Computed values

* Fe₅Co intermetallic (P2/m, #10): MACE-MPA-0 (machine-learned potential) G_H 104.0 GPa, polycrystalline Young's modulus (Hill) 269.3 GPa, VRH Poisson's ratio 0.294, longitudinal sound velocity v_l (polycrystalline) 6.712 km s⁻¹, polycrystalline transverse sound velocity 3.623 km s⁻¹, Debye temperature from elastic constants 528.8 K
* AgAlGaNaO₄ (I4̄, #82): GGA-PBEsol G_H 33.29 GPa, polycrystalline Young's modulus (Hill) 89.95 GPa, stiffness matrix element C11 149.7 GPa, stiffness matrix element C12 79.96 GPa, stiffness matrix element C13 89.77 GPa, stiffness matrix element C33 104.0 GPa
* PtPd₂Ag₃ intermetallic (P3̄m1, #164): HSE G_H 42.92 GPa, polycrystalline Young's modulus (Hill) 116.6 GPa, stiffness matrix element C11 209.7 GPa, stiffness matrix element C12 105.6 GPa, stiffness matrix element C13 96.08 GPa, stiffness matrix element C33 218.8 GPa
* In₃NPSb (Cm, #8): PET-OMAD-S (machine-learned potential) G_H 17.66 GPa, polycrystalline Young's modulus (Hill) 48.31 GPa, VRH Poisson's ratio 0.368, longitudinal sound velocity v_l (polycrystalline) 3.820 km s⁻¹, polycrystalline transverse sound velocity 1.745 km s⁻¹, Debye temperature from elastic constants 201.9 K